{"compound": "TiN(111), with a full layer of NH in the places of the next N versus amorphous SiO2 with 4.1 OH per nm²", "system": "initial uptake of HfCl4 after the inhibitor (dimethylamino)trimethylsilane (100 Pa; a layer with a one-molecule gap in each cell wherever it stays), at 10 Pa precursor", "method": "transition-state theory on optB88-vdW//r²SCAN+rVV10 (no better than guessing on published processes)", "remark": "r2SCAN+rVV10 missed its lab check on sticking probabilities; first steps on ideal surfaces, not a film's selectivity; one patch of a glass that a learned potential made; the slab has a lower form; this approach missed its lab check on selectivity; uptake on SiO2 may be too high", "log10 of the uptake rate on NH-covered TiN over that on SiO2 (150 °C)": 0.4, "log10 of the uptake rate on NH-covered TiN over that on SiO2 (250 °C)": 1}